First-principles data

compound & symmetry & method & volume [Å³ per atom] \\
\hline
CaNi2Cd & R-3m & MACE-MPA-0 (machine-learned potential) & 20.2 \\